Relaxed structures from a DFT study of a Si vacancy near the interface of SiO2 on Si0.75Ge0.25(110) strained to Si

They can include metastable forms and reference structures, such as a clean host or a free molecule. Learned potentials proposed many of the starting structures, and made any amorphous part.

A periodic cell (Ge24H6O73Si127, charge -2), relaxed in r2SCAN:
230
Lattice="10.8886 0 0 0 11.5491 0 -0.1192 0.8476 31.2664" pbc="T T T"
Si 1.486 0.328 0.647
Si 1.5 4.101 0.567
Si 7.926 2.167 0.656
Si 2.86 6.04 0.685
Si 7.96 6.083 0.653
Si 1.457 7.901 0.678
Si 2.72 9.886 0.735
Si 2.894 2.208 0.798
Si 8.064 9.939 0.827
Si 6.622 0.221 0.872
Si 6.674 4.139 0.859
Si 6.7 8.039 0.867
Si -0.006 0.307 2.527
Si 9.485 2.206 2.477
Si 0.009 4.123 2.474
Si 9.484 6.028 2.487
Ge 0.005 7.955 2.592
Si 9.528 9.928 2.641
Si 4.016 6.052 2.717
Si 3.977 9.911 2.727
Si 5.345 0.252 2.806
Si 4.035 2.185 2.814
Ge 5.395 4.129 2.837
Ge 5.387 7.998 2.821
Si 8.158 2.201 4.496
Si 1.266 4.167 4.514
Si 8.195 6.045 4.525
Si 1.212 0.277 4.576
Si 6.786 0.29 4.645
Si 2.656 6.048 4.606
Si 1.283 7.94 4.637
Ge 8.185 9.896 4.635
Ge 2.598 2.203 4.675
Si 6.847 4.131 4.69
Si 6.814 7.947 4.706
Ge 2.625 9.906 4.669
Si 10.802 0.244 6.542
Ge 9.443 2.205 6.53
Ge -0.002 4.169 6.549
Si 4.031 6.043 6.521
Si 9.476 6.088 6.512
Si 5.447 0.258 6.583
Ge 4.069 2.215 6.62
Si 5.449 4.166 6.577
Si -0.004 7.954 6.607
Si 5.41 7.952 6.596
Si 4.072 9.894 6.592
Si 9.501 9.858 6.629
Ge 1.327 0.268 8.474
Si 6.799 0.266 8.506
Si 8.062 2.241 8.509
Si 1.437 4.205 8.499
Ge 8.057 6.064 8.459
Si 1.43 7.902 8.505
Si 8.092 9.846 8.53
Si 2.712 9.867 8.522
Si 2.675 2.223 8.552
Si 6.638 4.144 8.594
Si 6.618 7.97 8.627
Ge 3.021 6.05 8.703
Si 9.497 2.225 10.388
Si 0.039 4.11 10.399
Ge 9.542 6.058 10.397
Si 0.059 7.994 10.425
Si 9.518 9.872 10.412
Ge 5.404 11.803 10.445
Si 10.825 11.819 10.435
Si 4.02 2.192 10.464
Ge 5.074 4.318 10.488
Si 5.126 7.812 10.515
Si 4.043 9.858 10.472
Ge 3.084 6.074 12.071
Si 8.093 2.24 12.284
Si 6.676 4.127 12.33
Si 1.459 4.206 12.287
Si 1.442 7.922 12.342
Si 1.333 11.809 12.35
Si 2.666 2.185 12.375
Ge 8.084 6.059 12.356
Si 6.647 7.979 12.358
Si 2.695 9.903 12.402
Ge 8.131 9.863 12.363
Si 6.792 11.841 12.384
Ge 9.537 2.266 14.192
Si 0.07 4.19 14.212
Si 4.064 2.18 14.28
Si 5.434 4.087 14.324
Ge 4.095 6.071 14.314
Si 9.537 6.07 14.255
Si 0.036 7.95 14.274
Si 9.515 9.834 14.322
Ge -0.008 11.788 14.319
Si 5.428 11.83 14.305
Si 5.437 8.023 14.39
Si 4.043 9.918 14.368
Si 1.462 4.109 16.119
Si 2.782 2.172 16.236
Ge 8.24 2.21 16.237
Si 6.766 4.092 16.244
Ge 8.103 6.059 16.17
Si 8.12 9.901 16.228
Si 6.798 11.83 16.219
Si 2.744 6.035 16.256
Ge 1.319 7.969 16.325
Si 1.351 11.855 16.307
Si 6.716 8.028 16.372
Si 2.715 9.929 16.353
Si 0.205 4.201 18.041
Si 9.53 5.943 18.035
Si 4.136 2.182 18.177
Si 9.685 2.332 18.159
Si 5.467 4.113 18.206
Si 4.051 5.989 18.189
Si 10.68 7.979 18.219
Si 9.43 9.979 18.15
Si -0.015 11.822 18.243
Si 5.48 11.799 18.172
Si 5.304 7.949 18.34
Si 4.016 9.983 18.35
H 3.24 2.161 19.376
O 8.651 2.752 19.386
O 8.622 5.508 19.358
O 1.071 4.351 19.464
O 8.538 10.111 19.549
O 6.435 11.736 19.528
O 6.398 4.107 19.588
O 3.162 5.972 19.588
O 0.873 11.603 19.624
O 6.101 7.679 19.794
O 3.157 10.293 19.752
Si 7.978 4.129 19.916
Si 1.932 5.345 20.41
Si 7.433 10.865 20.442
Si 0.3 7.934 20.492
Si 1.794 10.658 20.56
O 1.038 6.562 20.991
O 1.098 9.263 20.986
H 9.875 7.965 21.169
Si 6.115 8.201 21.312
O 6.665 9.723 21.306
O 8.268 4.13 21.49
O 8.087 11.897 21.509
O 2.485 4.514 21.679
O 4.637 8.235 22.001
O 1.979 11.463 21.951
O 6.983 7.224 22.301
O 3.106 2.109 22.604
O 4.951 3.996 22.578
Si 3.354 3.701 22.736
Si 8.729 4.606 22.936
Si 7.701 0.84 22.994
O 6.605 2.02 23.005
O 9.189 6.167 23.017
Si 2.089 0.98 23.153
O 9.973 3.728 23.454
Si 8.103 7.282 23.485
O 0.71 1.69 23.636
Si 6.086 3.425 23.598
Si 4.454 8.347 23.603
O 8.424 8.875 23.662
O 9.031 1.286 23.773
O 7.375 4.381 23.826
O 7.021 11.175 23.786
O 3.21 9.287 23.983
Si 10.213 2.298 24.177
O 4.122 6.874 24.216
O 2.936 4.07 24.27
O 5.825 8.933 24.256
Si 7.234 9.722 24.41
O 2.68 11.783 24.472
H 0.376 9.202 24.828
O 0.788 10.068 24.836
O 5.343 3.281 25.043
Si 2.387 10.269 24.974
O 7.829 6.859 25.05
Si 3.895 3.807 25.559
O 10.122 2.543 25.786
Si 3.612 6.708 25.75
O 2.007 6.969 25.855
O 7.606 9.934 25.97
O 10.292 7.168 26.124
O 9.076 4.892 26.338
O 4.005 5.243 26.313
Si 8.811 6.488 26.29
H 6.69 0.719 26.486
O 3.26 2.691 26.52
O 2.868 10.027 26.508
O 4.375 7.853 26.584
Si 0.806 7.046 26.937
Si 9.463 3.447 26.961
Si 6.781 10.901 26.996
O 5.315 10.286 27.173
Si 4.078 9.283 27.286
O 8.128 2.81 27.631
O 8.139 7.051 27.642
O 1.374 1.322 27.8
O 0.873 5.767 27.892
O 1.011 8.318 27.895
Si 2.653 2.291 27.954
O 10.482 3.593 28.212
O 7.486 10.888 28.448
O 9.868 12.042 28.565
O 2.181 3.647 28.709
O 9.688 9.443 28.718
O 3.746 1.497 28.844
Si 0.795 4.471 28.836
O 3.863 8.904 28.844
O 7.379 4.964 28.912
Si 7.449 3.366 29.002
Si 7.422 6.563 29.005
Si 0.544 12.138 28.978
O 5.924 2.854 29.078
O 5.915 7.16 29.075
Si 0.363 9.195 29.074
O 1.119 10.628 29.125
Si 8.936 10.825 29.113
Si 4.799 2.077 29.932
Si 4.761 7.998 29.858
O 8.302 2.924 30.316
O 8.308 6.991 30.301
O 0.671 1.344 30.402
O 0.551 4.87 30.378
O 0.484 8.526 30.532
O 3.761 6.988 30.632
O 8.854 10.913 30.714
O 5.52 0.916 30.789
O 3.983 3.061 30.918
O 5.509 9.002 30.872
H 3.539 10.753 30.854
H 5.592 5.034 30.996

A periodic cell (Ge24H6O73Si127, charge -1, net moment 1 μB), relaxed in r2SCAN:
230
Lattice="10.8886 0 0 0 11.5491 0 -0.1192 0.8476 31.2664" pbc="T T T"
Si 1.508 0.291 0.64
Si 7.949 2.128 0.637
Si 1.522 4.068 0.561
Si 7.98 6.05 0.643
Si 2.877 6.009 0.694
Si 1.479 7.871 0.68
Si 2.744 9.851 0.729
Si 2.916 2.171 0.79
Si 6.696 4.102 0.831
Si 8.085 9.9 0.827
Si 6.643 0.183 0.856
Si 6.72 8.003 0.868
Si 0.018 0.258 2.52
Si 9.513 2.158 2.458
Si 0.029 4.082 2.465
Si 9.508 5.99 2.477
Ge 0.033 7.912 2.6
Si 9.55 9.881 2.645
Si 4.041 6.009 2.729
Si 4.001 9.868 2.722
Si 5.375 0.202 2.8
Si 4.064 2.138 2.804
Ge 5.42 4.085 2.804
Ge 5.409 7.956 2.826
Si 8.184 2.141 4.468
Si 1.29 4.12 4.501
Si 8.223 6.006 4.513
Si 1.237 0.226 4.565
Si 6.816 0.231 4.642
Si 6.889 4.078 4.638
Si 2.683 5.998 4.627
Si 1.317 7.895 4.649
Ge 8.222 9.831 4.648
Ge 2.619 2.155 4.657
Si 6.83 7.896 4.714
Ge 2.653 9.861 4.666
Si 10.832 0.182 6.531
Ge 9.466 2.137 6.501
Ge -0.006 4.115 6.513
Si 5.495 4.1 6.509
Si 4.087 5.975 6.537
Si 9.511 6.056 6.498
Si 5.465 0.213 6.571
Ge 4.085 2.169 6.6
Si 0.073 7.882 6.648
Si 5.432 7.912 6.614
Si 4.09 9.849 6.593
Si 9.545 9.793 6.649
Ge 8.1 6.054 8.438
Si 6.8 0.237 8.499
Si 2.67 2.14 8.519
Si 8.105 2.181 8.48
Si 1.373 4.075 8.485
Si 6.734 4.102 8.476
Si 2.75 9.806 8.54
Si 8.113 9.826 8.534
Ge 1.329 11.74 8.478
Si 1.501 7.827 8.597
Si 6.654 7.949 8.634
Ge 3.011 5.82 8.698
Ge 5.13 4.33 10.251
Si 3.992 2.229 10.433
Si 9.484 2.219 10.389
Si 0.017 4.1 10.41
Ge 9.544 6.062 10.399
Si 9.523 9.881 10.418
Ge 5.401 11.823 10.44
Si 10.832 11.821 10.44
Si 0.057 7.996 10.459
Si 4.041 9.85 10.505
Si 5.253 7.847 10.589
Ge 2.95 6.211 12.09
Si 8.033 2.304 12.246
Si 6.607 4.235 12.263
Si 1.429 4.261 12.294
Si 6.772 0.338 12.385
Si 2.662 2.255 12.365
Ge 8.092 6.102 12.361
Si 1.358 8.01 12.421
Si 6.701 8.045 12.429
Si 2.679 9.946 12.424
Ge 8.151 9.931 12.378
Si 1.334 11.865 12.351
Ge 9.482 2.334 14.175
Si 0.042 4.235 14.219
Si 4.048 2.228 14.271
Si 5.386 4.154 14.279
Ge 4.048 6.141 14.293
Si 9.513 6.111 14.28
Si -0.029 8.022 14.329
Ge -0.031 11.862 14.31
Si 5.409 11.877 14.309
Si 5.418 8.073 14.411
Si 9.485 9.915 14.358
Si 4.026 9.967 14.383
Si 1.439 4.154 16.121
Si 2.764 2.222 16.229
Ge 8.204 2.265 16.229
Si 6.724 4.147 16.211
Si 2.711 6.089 16.25
Ge 8.073 6.101 16.183
Si 8.081 9.962 16.248
Si 6.762 11.887 16.233
Si 1.322 11.915 16.305
Ge 1.286 8.019 16.35
Si 6.694 8.072 16.389
Si 2.681 9.98 16.356
Si 0.184 4.238 18.047
Si 9.508 5.979 18.044
Si 4.104 2.227 18.18
Si 9.658 2.374 18.154
Si 5.43 4.158 18.186
Si 4.018 6.034 18.184
Si 10.649 8.016 18.239
Si 9.403 10.017 18.162
Si 5.448 11.844 18.187
Si -0.042 11.861 18.249
Si 5.277 7.989 18.349
Si 3.987 10.024 18.353
H 3.19 2.22 19.364
O 8.619 2.79 19.374
O 8.605 5.544 19.367
O 1.049 4.38 19.467
O 6.411 11.768 19.532
O 6.376 4.154 19.552
O 3.127 6.011 19.577
O 8.512 10.144 19.554
O 0.852 11.636 19.622
O 3.13 10.323 19.75
O 6.074 7.712 19.795
Si 7.948 4.165 19.914
Si 1.913 5.372 20.418
Si 0.274 7.959 20.512
Si 7.407 10.896 20.452
Si 1.77 10.688 20.564
O 1.015 6.586 20.998
O 1.076 9.291 20.984
H 9.851 7.992 21.19
Si 6.097 8.225 21.319
O 6.638 9.751 21.307
O 8.222 4.152 21.487
O 8.07 11.923 21.513
O 2.485 4.536 21.673
O 4.622 8.252 22.009
O 1.969 11.484 21.952
O 6.976 7.247 22.295
O 3.101 2.126 22.6
O 4.945 4.013 22.58
Si 3.348 3.718 22.736
Si 8.709 4.618 22.932
Si 7.691 0.855 23.006
O 6.596 2.034 23.013
O 9.176 6.177 23.004
Si 2.088 0.997 23.158
O 9.956 3.733 23.431
Si 8.098 7.296 23.48
O 0.706 1.706 23.627
Si 6.076 3.439 23.603
Si 4.448 8.358 23.615
O 8.419 8.889 23.66
O 9.026 1.294 23.779
O 7.365 4.395 23.834
O 7.013 11.186 23.794
O 3.206 9.295 24.001
Si 10.209 2.31 24.166
O 4.125 6.879 24.22
O 2.926 4.082 24.271
O 5.822 8.942 24.262
Si 7.231 9.732 24.416
O 2.679 11.795 24.474
H 0.377 9.219 24.863
O 0.788 10.085 24.858
O 5.332 3.287 25.045
O 7.836 6.869 25.047
Si 2.388 10.284 24.99
Si 3.884 3.811 25.56
O 10.139 2.557 25.775
Si 3.61 6.708 25.751
O 2.006 6.966 25.847
O 7.607 9.939 25.976
O 10.297 7.17 26.136
O 9.08 4.895 26.336
O 3.998 5.243 26.319
Si 8.815 6.49 26.286
O 3.249 2.689 26.516
O 2.874 10.04 26.524
H 6.693 12.265 26.528
O 4.368 7.852 26.592
Si 0.815 7.035 26.938
Si 9.474 3.449 26.951
Si 6.785 10.891 27.017
O 5.321 10.274 27.197
Si 4.077 9.28 27.299
O 8.142 2.798 27.616
O 8.136 7.043 27.639
O 1.381 1.3 27.805
O 0.891 5.752 27.89
O 1.035 8.299 27.906
Si 2.658 2.275 27.951
O 10.486 3.587 28.211
O 7.496 10.856 28.468
O 9.878 12.015 28.572
O 2.187 3.623 28.722
O 9.706 9.413 28.724
O 3.76 1.479 28.834
Si 0.805 4.457 28.832
O 7.398 4.944 28.919
O 3.868 8.886 28.859
Si 7.468 3.344 28.99
Si 7.432 6.544 29
Si 0.554 12.114 28.98
O 5.945 2.829 29.075
O 5.923 7.135 29.084
Si 0.38 9.171 29.081
O 1.132 10.606 29.142
Si 8.952 10.793 29.118
Si 4.817 2.048 29.919
Si 4.771 7.976 29.862
O 8.323 2.891 30.302
O 8.324 6.972 30.296
O 0.681 1.318 30.409
O 0.566 4.853 30.38
O 0.499 8.499 30.542
O 3.782 6.961 30.65
O 8.883 10.874 30.723
O 5.535 0.885 30.78
O 4.007 3.028 30.918
O 5.522 8.975 30.884
H 3.569 10.714 30.856
H 5.617 5 30.968

A periodic cell (Ge24H6O73Si127), relaxed in r2SCAN:
230
Lattice="10.8886 0 0 0 11.5491 0 -0.1192 0.8476 31.2664" pbc="T T T"
Si 1.494 0.272 0.638
Si 7.93 2.107 0.629
Si 1.507 4.049 0.556
Si 7.957 6.029 0.644
Si 2.86 5.99 0.691
Si 1.464 7.854 0.67
Si 2.727 9.832 0.726
Si 6.623 0.162 0.847
Si 2.901 2.151 0.787
Si 6.675 4.08 0.828
Si 8.067 9.88 0.822
Si 6.701 7.983 0.872
Si -0.003 0.233 2.518
Si 9.493 2.133 2.451
Si 0.008 4.058 2.455
Si 9.49 5.969 2.475
Ge 0.015 7.89 2.591
Si 9.529 9.856 2.645
Si 4.023 5.988 2.728
Si 3.981 9.846 2.721
Si 5.356 0.178 2.794
Si 4.042 2.112 2.805
Ge 5.397 4.06 2.801
Ge 5.389 7.935 2.834
Si 8.165 2.115 4.458
Si 1.266 4.093 4.488
Si 8.202 5.982 4.509
Si 1.204 0.19 4.57
Si 6.798 0.206 4.633
Si 6.871 4.054 4.629
Si 2.655 5.971 4.617
Si 1.294 7.872 4.641
Ge 8.2 9.803 4.647
Ge 2.589 2.122 4.656
Si 6.809 7.87 4.723
Ge 2.634 9.836 4.665
Ge 9.45 2.107 6.486
Si 5.48 4.071 6.501
Ge 10.854 4.089 6.493
Si 4.067 5.945 6.523
Si 9.485 6.034 6.496
Si 10.793 11.688 6.54
Si 5.453 0.19 6.563
Ge 4.069 2.143 6.587
Si 0.046 7.859 6.637
Si 5.4 7.882 6.624
Si 4.074 9.83 6.591
Si 9.491 9.747 6.667
Ge 8.081 6.023 8.446
Si 2.663 2.12 8.507
Si 8.11 2.146 8.472
Si 1.354 4.048 8.454
Si 6.737 4.059 8.459
Si 2.736 9.795 8.535
Ge 1.313 11.725 8.47
Si 6.793 11.756 8.489
Si 1.48 7.821 8.578
Si 8.046 9.762 8.571
Ge 2.963 5.801 8.658
Si 6.557 7.855 8.685
Ge 5.166 4.276 10.241
Si 3.999 2.197 10.414
Si 9.493 2.221 10.381
Si 0.026 4.112 10.386
Ge 9.541 6.066 10.396
Si 0.048 8.005 10.441
Si 9.506 9.879 10.415
Ge 5.417 11.803 10.435
Si 10.825 11.819 10.433
Si 4.006 9.865 10.516
Si 5.128 7.81 10.732
Ge 3.018 6.364 12.138
Si 8.056 2.303 12.239
Si 1.515 4.314 12.216
Si 1.32 0.37 12.349
Si 6.627 4.223 12.258
Si 6.781 0.344 12.385
Si 2.694 2.28 12.354
Ge 8.101 6.099 12.362
Si 1.355 8.1 12.397
Ge 8.146 9.932 12.375
Si 2.681 10.023 12.442
Si 6.704 8.036 12.476
Ge 9.527 2.377 14.148
Si 0.109 4.29 14.178
Si 4.063 2.246 14.271
Si 5.419 4.158 14.277
Si 9.535 6.131 14.271
Ge 4.124 6.169 14.32
Si -0.007 8.041 14.329
Si 9.498 9.933 14.35
Ge -0.022 11.887 14.313
Si 5.431 11.901 14.313
Si 4.04 9.999 14.398
Si 5.455 8.117 14.462
Si 1.462 4.175 16.107
Si 2.781 2.241 16.229
Ge 8.251 2.306 16.213
Si 6.752 4.17 16.211
Si 2.723 6.112 16.237
Ge 8.102 6.123 16.182
Si 6.805 11.922 16.222
Si 8.116 9.991 16.253
Si 1.332 11.937 16.307
Ge 1.306 8.046 16.351
Si 6.736 8.102 16.423
Si 2.697 10.008 16.366
Si 0.206 4.26 18.039
Si 9.531 6 18.046
Si 4.129 2.248 18.175
Si 9.684 2.397 18.156
Si 5.454 4.18 18.184
Si 4.046 6.057 18.171
Si 10.672 8.035 18.241
Si 9.43 10.038 18.173
Si 5.486 11.872 18.179
Si -0.02 11.883 18.261
Si 5.301 8.012 18.364
Si 4.018 10.054 18.356
H 3.216 2.237 19.358
O 8.632 2.817 19.357
O 1.082 4.393 19.448
O 8.623 5.567 19.36
O 6.395 4.18 19.547
O 3.141 6.032 19.549
O 6.443 11.788 19.521
O 8.526 10.15 19.554
O 0.889 11.657 19.619
O 6.077 7.716 19.809
O 3.172 10.367 19.751
Si 7.967 4.19 19.917
Si 1.942 5.383 20.408
Si 0.308 7.973 20.515
Si 7.422 10.907 20.456
Si 1.806 10.711 20.569
O 1.041 6.594 20.987
O 1.124 9.302 20.962
H 9.886 8.015 21.192
Si 6.099 8.238 21.335
O 6.64 9.764 21.297
O 8.247 4.171 21.484
O 8.085 11.93 21.514
O 2.518 4.544 21.653
O 4.623 8.269 22.016
O 1.983 11.496 21.959
O 6.982 7.26 22.302
O 3.116 2.134 22.594
O 4.963 4.019 22.576
Si 3.367 3.726 22.731
Si 8.723 4.63 22.939
Si 7.705 0.861 23.011
O 6.612 2.041 23.011
O 9.181 6.191 23.012
Si 2.103 1.011 23.167
O 9.968 3.743 23.435
Si 8.099 7.305 23.494
O 0.723 1.722 23.63
Si 6.088 3.442 23.606
Si 4.445 8.369 23.625
O 8.419 8.897 23.676
O 9.044 1.299 23.775
O 7.375 4.4 23.832
O 7.025 11.193 23.796
O 3.201 9.305 24.008
Si 10.222 2.318 24.169
O 4.123 6.888 24.22
O 2.936 4.091 24.261
O 5.82 8.955 24.267
Si 7.23 9.742 24.429
O 2.692 11.807 24.481
H 0.362 9.256 24.901
O 0.787 10.115 24.861
O 5.336 3.289 25.044
Si 2.388 10.298 24.998
O 7.827 6.869 25.054
Si 3.886 3.814 25.556
O 10.142 2.56 25.777
Si 3.605 6.708 25.75
O 1.999 6.958 25.845
O 7.595 9.95 25.99
O 10.288 7.164 26.139
O 9.068 4.89 26.34
O 3.999 5.244 26.317
Si 8.806 6.486 26.291
O 3.242 2.692 26.508
O 2.869 10.045 26.532
H 6.661 12.267 26.544
O 4.359 7.853 26.594
Si 0.809 7.028 26.934
Si 9.467 3.445 26.952
Si 6.768 10.894 27.034
O 5.312 10.264 27.231
Si 4.064 9.274 27.31
O 8.134 2.79 27.614
O 8.127 7.036 27.647
O 1.372 1.296 27.801
Si 2.649 2.271 27.94
O 0.884 5.749 27.893
O 1.028 8.296 27.899
O 10.476 3.582 28.214
O 7.486 10.863 28.483
O 9.87 12.011 28.58
O 2.179 3.616 28.72
O 9.696 9.409 28.722
O 3.749 1.471 28.824
Si 0.798 4.45 28.828
O 7.387 4.932 28.928
O 3.845 8.867 28.868
Si 7.459 3.332 28.987
Si 7.42 6.532 29.003
Si 0.547 12.108 28.977
O 5.937 2.816 29.08
O 5.911 7.123 29.092
Si 0.371 9.165 29.074
O 1.124 10.6 29.145
Si 8.944 10.789 29.121
Si 4.804 2.032 29.912
Si 4.752 7.957 29.865
O 8.312 2.875 30.302
O 8.309 6.958 30.305
O 0.674 1.31 30.409
O 0.556 4.841 30.379
O 0.488 8.486 30.534
O 3.768 6.936 30.654
O 8.878 10.857 30.731
O 5.515 0.864 30.776
O 3.994 3.005 30.921
O 5.493 8.953 30.899
H 3.561 10.698 30.86
H 5.592 4.98 30.968

A periodic cell (Ge24H6O73Si127, charge +1, net moment 1 μB), relaxed in r2SCAN:
230
Lattice="10.8886 0 0 0 11.5491 0 -0.1192 0.8476 31.2664" pbc="T T T"
Si 1.494 0.332 0.627
Si 7.933 2.17 0.643
Si 1.516 4.102 0.555
Si 7.962 6.09 0.636
Si 2.863 6.046 0.724
Si 1.47 7.909 0.663
Si 2.728 9.892 0.716
Si 2.907 2.207 0.783
Si 6.681 4.144 0.841
Si 8.075 9.942 0.814
Si 6.632 0.223 0.856
Si 6.705 8.047 0.851
Si -0.001 0.309 2.514
Si 9.495 2.213 2.469
Si 0.02 4.131 2.466
Si 9.492 6.032 2.474
Ge 0.016 7.953 2.581
Si 9.538 9.927 2.635
Si 3.984 9.917 2.71
Si 5.357 0.251 2.795
Si 4.053 2.187 2.8
Ge 5.404 4.132 2.818
Si 4.021 6.054 2.781
Ge 5.388 8.001 2.809
Si 8.162 2.204 4.478
Si 1.283 4.17 4.507
Si 8.198 6.048 4.503
Si 1.225 0.285 4.55
Si 6.794 0.29 4.633
Ge 2.61 2.205 4.649
Si 1.297 7.947 4.628
Ge 2.632 9.91 4.649
Ge 8.19 9.891 4.622
Si 6.85 4.138 4.67
Si 2.663 6.051 4.697
Si 6.811 7.944 4.689
Si 10.834 0.248 6.521
Ge 9.449 2.19 6.507
Ge -0.019 4.164 6.51
Si 9.49 6.094 6.481
Si 5.443 0.26 6.556
Ge 4.063 2.212 6.597
Si 5.454 4.148 6.563
Si -0.004 7.958 6.579
Si 5.419 7.973 6.596
Si 4.069 9.902 6.57
Si 9.521 9.88 6.605
Si 4.069 6.047 6.657
Ge 8.113 6.071 8.432
Ge 1.326 0.259 8.474
Si 6.77 0.271 8.482
Si 2.684 2.202 8.53
Si 8.084 2.198 8.489
Si 1.325 4.096 8.521
Si 6.723 4.146 8.509
Si 1.356 7.98 8.535
Si 6.729 8.007 8.54
Si 2.731 9.868 8.509
Si 8.134 9.899 8.504
Ge 2.743 6.006 8.744
Si 9.455 2.179 10.39
Si 10.838 4.061 10.411
Ge 9.534 6.059 10.399
Si -0.011 8.028 10.433
Si 9.49 9.916 10.415
Ge 5.415 11.812 10.444
Si 10.842 11.816 10.437
Si 3.981 2.214 10.465
Ge 5.332 4.163 10.462
Si 5.435 8.002 10.497
Si 4.019 9.857 10.473
Ge 2.773 6.021 12.019
Si 8.098 2.2 12.297
Si 1.34 4.103 12.295
Si 1.353 7.988 12.337
Si 2.666 2.168 12.396
Si 6.741 4.136 12.393
Ge 8.132 6.064 12.38
Si 6.743 8.004 12.435
Si 2.703 9.894 12.416
Ge 8.162 9.913 12.387
Si 1.327 11.797 12.356
Si 6.758 11.843 12.408
Ge 9.518 2.248 14.217
Ge 4.1 6.072 14.163
Si 4.051 2.176 14.298
Si 5.418 4.079 14.317
Si 0.038 4.176 14.269
Si 9.538 6.069 14.294
Si 0.017 7.957 14.311
Ge 0.008 11.792 14.341
Si 5.41 11.828 14.326
Si 5.422 8.034 14.377
Si 4.027 9.923 14.386
Si 9.513 9.858 14.353
Si 1.468 4.108 16.136
Ge 8.21 2.207 16.247
Si 6.746 4.104 16.249
Si 2.742 6.042 16.154
Ge 8.091 6.061 16.189
Si 8.094 9.895 16.239
Si 6.778 11.826 16.233
Si 2.783 2.173 16.26
Ge 1.318 7.973 16.337
Si 1.348 11.862 16.331
Si 6.689 8.013 16.377
Si 2.707 9.932 16.368
Si 9.529 5.949 18.049
Si 0.193 4.198 18.058
Si 4.04 5.996 18.129
Si 4.132 2.185 18.203
Si 9.664 2.335 18.167
Si 5.452 4.12 18.22
Si 10.686 7.976 18.236
Si 9.417 9.965 18.162
Si 5.476 11.8 18.199
Si -0.038 11.817 18.262
Si 5.286 7.951 18.362
Si 4.005 9.988 18.374
H 3.214 2.166 19.382
O 8.624 2.775 19.367
O 8.611 5.524 19.354
O 3.052 5.982 19.443
O 1.028 4.316 19.489
O 8.53 10.091 19.549
O 6.458 11.736 19.518
O 6.39 4.139 19.58
O 0.854 11.588 19.623
O 3.136 10.299 19.749
O 6.079 7.667 19.796
Si 7.968 4.15 19.936
Si 1.921 5.332 20.393
Si 0.302 7.924 20.522
Si 7.437 10.858 20.46
Si 1.781 10.661 20.584
O 1.037 6.547 20.989
O 1.096 9.257 20.991
H 9.861 7.95 21.158
Si 6.104 8.193 21.327
O 6.646 9.718 21.289
O 8.276 4.143 21.493
O 8.102 11.889 21.507
O 2.568 4.526 21.619
O 4.624 8.228 21.999
O 1.973 11.474 21.953
O 6.988 7.221 22.295
O 3.12 2.113 22.567
O 4.988 3.988 22.564
Si 3.392 3.7 22.714
Si 7.727 0.838 23.004
O 6.636 2.02 23
Si 8.744 4.61 22.951
O 9.194 6.174 23.015
Si 2.112 0.994 23.16
O 9.992 3.73 23.445
Si 8.103 7.282 23.492
O 0.741 1.709 23.645
Si 6.108 3.418 23.602
Si 4.445 8.349 23.609
O 8.419 8.875 23.665
O 9.067 1.28 23.761
O 7.394 4.377 23.836
O 7.04 11.174 23.787
O 3.201 9.287 23.984
Si 10.237 2.303 24.177
O 2.954 4.071 24.24
O 4.124 6.873 24.217
O 5.82 8.941 24.244
Si 7.232 9.722 24.419
O 2.719 11.791 24.464
O 0.797 10.115 24.841
H 0.364 9.259 24.865
O 5.349 3.272 25.037
Si 2.399 10.284 24.979
O 7.826 6.856 25.052
Si 3.899 3.806 25.542
Si 3.611 6.702 25.749
O 10.136 2.55 25.785
O 2.006 6.965 25.85
O 7.586 9.929 25.983
O 10.291 7.177 26.131
O 9.082 4.898 26.346
O 4.003 5.234 26.305
Si 8.813 6.492 26.289
O 3.253 2.693 26.504
O 2.879 10.031 26.514
H 6.649 12.255 26.506
O 4.372 7.842 26.593
Si 0.81 7.051 26.931
Si 9.477 3.452 26.957
Si 6.766 10.89 27.017
O 5.316 10.255 27.246
Si 4.068 9.265 27.302
O 8.143 2.811 27.632
O 8.134 7.055 27.642
O 1.384 1.32 27.801
Si 2.659 2.297 27.939
O 0.88 5.781 27.904
O 1.022 8.327 27.889
O 10.489 3.596 28.218
O 7.492 10.893 28.463
O 9.877 12.043 28.569
O 2.19 3.646 28.715
O 9.697 9.439 28.733
O 3.755 1.506 28.839
Si 0.806 4.476 28.827
O 7.402 4.966 28.949
O 3.831 8.862 28.863
Si 7.471 3.367 28.998
Si 7.43 6.566 29.003
Si 0.552 12.139 28.971
O 5.947 2.857 29.093
O 5.918 7.147 29.106
Si 0.375 9.196 29.068
Si 8.946 10.825 29.108
O 1.126 10.631 29.152
Si 4.81 2.078 29.918
Si 4.764 7.995 29.87
O 8.321 2.921 30.323
O 8.319 7.007 30.304
O 0.673 1.352 30.402
O 0.569 4.874 30.382
O 0.504 8.515 30.531
O 3.809 6.993 30.722
O 8.873 10.913 30.72
O 5.52 0.916 30.794
O 4.003 3.058 30.926
O 5.517 9.025 30.866
H 3.564 10.757 30.852
H 5.581 5.034 30.998
